Simulation summary

We ran PBEsol on dhcp gold (remark: doubtful) and found that its density of states within about 0.4 eV of the Fermi energy is 0.289 states/eV per atom.
When RuMo2TiC2 in Imm2, #44 is calculated with revPBE, the density of states within about 0.4 eV of the Fermi energy is 0.559 states/eV per atom.